{"formula": "single Ti-for-Mo substitution 4.1 Å under the terminating Si plane of Mo3Si(110)", "xc": "RPBE on rescaled rev-vdW-DF2 geometries", "remark": "the same calculation in rev-vdW-DF2 missed its lab check on pure metals", "reaction energy ΔE for host + Ti(s) → Ti-substituted host + Mo(s) [eV]": -0.75}
{"formula": "Si-terminated PtSi(011) surface with one Si atom at 5.1 Å depth replaced by B", "case": "c > a > b cell setting", "xc": "BEEF-vdW on rescaled rev-vdW-DF2 geometries", "remark": "the same calculation in rev-vdW-DF2 missed its lab check on pure metals", "ΔE_sub (B from BH3(g) − 3/2 H2(g), Si to Si(s)) [eV]": 0.49}
{"formula": "substitutional Ga at the Al site 2.7 Å below the Al-terminated γ-TiAl(110) surface", "case": "planes indexed using the cell with four atoms", "xc": "BEEF-vdW on rescaled rev-vdW-DF2 geometries", "remark": "the same calculation in rev-vdW-DF2 missed its lab check on pure metals", "ΔE_sub (Ga from GaH3(g) − 3/2 H2(g), Al to Al(s)) [eV]": -1.41, "ΔE_seg (this site minus the equivalent site at 5.5 Å depth) [eV]": 0.02}
{"formula": "Cu_W substitutional defect in amorphous WN", "case": "mean value over the sites sampled", "xc": "DFT (r2SCAN)", "remark": "not checked against measurements; a learned potential made the glass", "substitutional energy with respect to bulk copper and bulk tungsten [eV]": 1.07}
{"formula": "Al in place of one Ti atom in the top plane of the Si/Ti-terminated C54-TiSi2(131) surface", "case": "indexed with a < b < c", "xc": "RPBE on rescaled rev-vdW-DF2 geometries", "remark": "the same calculation in rev-vdW-DF2 missed its lab check on pure metals", "reaction energy ΔE for host + Al(s) → Al-substituted host + Ti(s) [eV]": 0.88, "ΔE_seg (this site minus the equivalent site at 4.6 Å depth) [eV]": -1.70}
{"formula": "Ni replacing one Si atom in the outermost atomic layer of the Si-terminated (112) surface of tetragonal WSi2", "xc": "RPBE on rescaled rev-vdW-DF2 geometries", "remark": "the same calculation in rev-vdW-DF2 missed its lab check on pure metals; metastable, as the impurity lies lower away from the site", "substitution energy E_sub (Ni from FM bulk Ni, Si to bulk Si) [eV]": 0.50, "ΔE_seg (this site minus the equivalent site at 4.4 Å depth) [eV]": -0.90}
{"formula": "one Cl atom filling a monovacancy 2.2 Å beneath the Rh(111) surface", "xc": "rev-vdW-DF2", "remark": "this method missed its lab check on pure metals", "substitution energy of Cl for Rh (Cl referenced to gas-phase HCl minus ½ H2, Rh to solid Rh) [eV]": 3.37, "ΔE_seg (this site minus the equivalent site at 4.3 Å depth) [eV]": -0.08}
{"formula": "Ni2Si(100) (δ phase, Ni termination) with Hf on one top-plane Ni site", "case": "c > a > b cell setting", "xc": "BEEF-vdW on rescaled rev-vdW-DF2 geometries", "remark": "the same calculation in rev-vdW-DF2 missed its lab check on pure metals; the clean slab may be magnetic", "ΔE for host + Hf(s) → host with Hf replacing one Ni + Ni(s, ferromagnetic) [eV]": 0.30}
{"formula": "Zn in place of one Al atom 2.4 Å below the Al(111) surface", "xc": "BEEF-vdW on rescaled rev-vdW-DF2 geometries", "remark": "the same calculation in rev-vdW-DF2 missed its lab check on pure metals", "reaction energy ΔE for host + Zn(s) → Zn-substituted host + Al(s) [eV]": 0.12, "ΔE_seg (this site minus the equivalent site at 4.7 Å depth) [eV]": -0.02}
{"formula": "Si-terminated TaSi2(10-12) surface with one Si atom at 1.9 Å depth replaced by Cu", "xc": "BEEF-vdW on rescaled rev-vdW-DF2 geometries", "remark": "the same calculation in rev-vdW-DF2 missed its lab check on pure metals", "reaction energy ΔE for host + Cu(s) → Cu-substituted host + Si(s) [eV]": 1.46, "ΔE_seg (this site minus the equivalent site at 4.2 Å depth) [eV]": 0.13}
{"formula": "one Ga atom filling a monovacancy 2.5 Å beneath the Cu(110) surface", "xc": "RPBE on rescaled rev-vdW-DF2 geometries", "remark": "the same calculation in rev-vdW-DF2 missed its lab check on pure metals", "ΔE_sub (Ga from GaH3(g) − 3/2 H2(g), Cu to Cu(s)) [eV]": -1.50, "ΔE_seg (this site minus the equivalent site at 3.7 Å depth) [eV]": 0.00}
{"formula": "single In-for-Ti substitution 4.0 Å under the terminating Al plane of Al3Ti(110)", "xc": "r2SCAN+rVV10 on rescaled rev-vdW-DF2 geometries", "remark": "the same calculation in rev-vdW-DF2 missed its lab check on pure metals", "ΔE_sub (In from InH3(g) − 3/2 H2(g), Ti to Ti(s)) [eV]": 0.31}
{"formula": "Br in place of one Ru atom 4.4 Å below the Ru(10-11) surface", "xc": "r2SCAN+rVV10 on rescaled rev-vdW-DF2 geometries", "remark": "the same calculation in rev-vdW-DF2 missed its lab check on pure metals", "substitution energy of Br for Ru (Br referenced to gas-phase HBr minus ½ H2, Ru to solid Ru) [eV]": 4.54}
{"formula": "F_Sc defect in the topmost plane of the Sc-terminated (010) surface of ScSi", "case": "axes c < a < b, F relaxes off the site", "xc": "rev-vdW-DF2", "remark": "this method missed its lab check on pure metals; run without spin, though it may be magnetic; metastable, as the impurity lies over 1 eV lower away from the site", "substitution energy of F for Sc (F referenced to gas-phase HF minus ½ H2, Sc to solid Sc) [eV]": 2.37, "ΔE_seg (this site minus the equivalent site at 4.8 Å depth) [eV]": 0.00}
{"formula": "B_Si defect in the topmost plane of the Si-terminated (10-12) surface of NbSi2", "case": "B moves off-site on relaxation", "xc": "rev-vdW-DF2", "remark": "this method missed its lab check on pure metals", "ΔE_sub (B from BH3(g) − 3/2 H2(g), Si to Si(s)) [eV]": 0.17, "ΔE_seg (this site minus the equivalent site at 4.1 Å depth) [eV]": -0.41}
{"formula": "gallium incorporated at one lattice site of the aluminum plane that terminates the (001) surface of theta-phase CuAl2", "xc": "rev-vdW-DF2", "remark": "this method missed its lab check on pure metals; run without spin, though it may be magnetic", "ΔE_sub (Ga from GaH3(g) − 3/2 H2(g), Al to Al(s)) [eV]": -1.62, "ΔE_seg (this site minus the equivalent site at 4.7 Å depth) [eV]": -0.32}
{"formula": "Co/Si-terminated CoSi2(110) slab with Sn substituted for one of its top-layer Si atoms", "xc": "rev-vdW-DF2", "remark": "this method missed its lab check on pure metals", "substitution energy referenced to solid α-Sn and solid Si [eV]": -0.07, "ΔE_seg (this site minus the equivalent site at 3.8 Å depth) [eV]": -1.70}
{"formula": "Rh on Ta's site in amorphous Cu50Ta50", "case": "mean over sites", "xc": "DFT (r2SCAN)", "remark": "not checked against measurements; a learned potential made the glass; only 2 sites gave a value", "substitutional energy with respect to bulk rhodium and bulk tantalum [eV]": -0.83}
{"formula": "P in place of one Al atom 2.5 Å below the Al/Sc-terminated Al3Sc(111) surface", "xc": "rev-vdW-DF2", "remark": "this method missed its lab check on pure metals", "ΔE_sub (P from PH3(g) − 3/2 H2(g), Al to Al(s)) [eV]": -0.69, "ΔE_seg (this site minus the equivalent site at 4.9 Å depth) [eV]": -0.30}
{"formula": "P substituting for one Al atom at a depth of 4.2 Å in Al/Ru-terminated RuAl(110)", "xc": "rev-vdW-DF2", "remark": "this method missed its lab check on pure metals", "ΔE_sub (P from PH3(g) − 3/2 H2(g), Al to Al(s)) [eV]": -0.45}
{"formula": "Ge in place of one W atom in the top plane of the W(110) surface", "xc": "r2SCAN+rVV10 on rescaled rev-vdW-DF2 geometries", "remark": "the same calculation in rev-vdW-DF2 missed its lab check on pure metals", "reaction energy ΔE for host + Ge(s) → Ge-substituted host + W(s) [eV]": -1.19, "ΔE_seg (this site minus the equivalent site at 4.4 Å depth) [eV]": -2.36}
{"formula": "Al on Ti's site in amorphous TiSi", "case": "mean over sites", "xc": "RPBE on r2SCAN geometries", "remark": "not checked against measurements; a learned potential made the glass", "substitutional energy with respect to bulk aluminum and bulk titanium [eV]": 1.08}
{"formula": "Si-terminated IrSi(011) surface with one Si atom at 4.5 Å depth replaced by As", "case": "c > a > b cell setting", "xc": "rev-vdW-DF2", "remark": "this method missed its lab check on pure metals; a whole plane shifted sideways, so it may depend on the slab's size", "ΔE_sub (As from AsH3(g) − 3/2 H2(g), Si to Si(s)) [eV]": 0.10}
{"formula": "Si-terminated MnP-type RhSi(011) with one Si atom replaced by N at a depth of 2.6 Å", "case": "b < a < c setting, N relaxes off-site", "xc": "rev-vdW-DF2", "remark": "this method missed its lab check on pure metals; a whole plane shifted sideways, so it may depend on the slab's size", "ΔE_sub (N from NH3(g) − 3/2 H2(g), Si to Si(s)) [eV]": 4.40, "ΔE_seg (this site minus the equivalent site at 4.2 Å depth) [eV]": -0.24}
{"formula": "Al on W's site in amorphous W64B20N16", "case": "mean over sites", "xc": "RPBE on r2SCAN geometries", "remark": "not checked against measurements; a learned potential made the glass", "substitutional energy with respect to bulk aluminum and bulk tungsten [eV]": 0.14}
{"formula": "substitutional Si at a lattice site 0.7 Å below the stepped Mo(321) surface", "xc": "BEEF-vdW on rescaled rev-vdW-DF2 geometries", "remark": "the same calculation in rev-vdW-DF2 missed its lab check on pure metals", "reaction energy ΔE for host + Si(s) → Si-substituted host + Mo(s) [eV]": -1.45, "ΔE_seg (this site minus the equivalent site at 4.0 Å depth) [eV]": -1.08}
{"formula": "Ir_W substitutional defect in amorphous W39Si23N38", "case": "mean value over the sites sampled", "xc": "DFT (r2SCAN)", "remark": "not checked against measurements; a learned potential made the glass", "substitutional energy with respect to bulk iridium and bulk tungsten [eV]": -0.20}
{"formula": "Br in place of one Ti atom in the top plane of the Ti(0001) surface", "case": "Br relaxes off the site", "xc": "RPBE on rescaled rev-vdW-DF2 geometries", "remark": "the same calculation in rev-vdW-DF2 missed its lab check on pure metals; magnetic, but relaxed without spin; metastable, as the impurity lies lower away from the site", "substitution energy of Br for Ti (Br referenced to gas-phase HBr minus ½ H2, Ti to solid Ti) [eV]": -1.69, "ΔE_seg (this site minus the equivalent site at 4.5 Å depth) [eV]": -3.14}
{"formula": "W in place of one Ni atom 1.6 Å below the Ni/Si-terminated NiSi(010) surface", "case": "axes b < a < c", "xc": "RPBE on rescaled rev-vdW-DF2 geometries", "remark": "the same calculation in rev-vdW-DF2 missed its lab check on pure metals", "ΔE for host + W(s) → host with W replacing one Ni + Ni(s, ferromagnetic) [eV]": 1.49, "ΔE_seg (this site minus the equivalent site at 5.0 Å depth) [eV]": -0.56}
{"formula": "Pd replacing one Si atom in the outermost atomic layer of the Si-terminated (112) surface of tetragonal MoSi2", "xc": "rev-vdW-DF2", "remark": "this method missed its lab check on pure metals; metastable, as the impurity lies lower away from the site", "reaction energy ΔE for host + Pd(s) → Pd-substituted host + Si(s) [eV]": 0.35, "ΔE_seg (this site minus the equivalent site at 4.4 Å depth) [eV]": -1.81}
{"formula": "Al on Ti's site in amorphous Ti42Si8N50", "case": "mean over sites", "xc": "DFT (r2SCAN)", "remark": "not checked against measurements; a learned potential made the glass", "substitutional energy with respect to bulk aluminum and bulk titanium [eV]": 1.13}
{"formula": "Mo substituting for one Co atom at a depth of 0.9 Å in Co/Si-terminated CoSi(100)", "xc": "RPBE on rescaled rev-vdW-DF2 geometries", "remark": "the same calculation in rev-vdW-DF2 missed its lab check on pure metals; the clean slab may be magnetic", "ΔE for host + Mo(s) → host with Mo replacing one Co + Co(s, ferromagnetic) [eV]": 0.97}